crystal, system, theory, remark, binding energy (positive if bound) relative to interstitial F 6.0 Å into the Al0.25Ga0.75N (Fermi level at the VBM of Al0.25Ga0.75N) [eV]
"interfacial N dangling bond backed by two Ga and one Al, with F added, in Si₃N₄ on the polar faces of Al₀.₂₅Ga₀.₇₅N", "distance from interface 2 1.1 Å, within Al₀.₂₅Ga₀.₇₅N, (000-1) N-face in contact with Si₃N₄", DFT (r2SCAN), "one site in one model; the site was built around H, so may be tight; a lower structure may be missing; a nearby site is lower; a lower state of another sort isn't counted; not checked against measurements", 2.51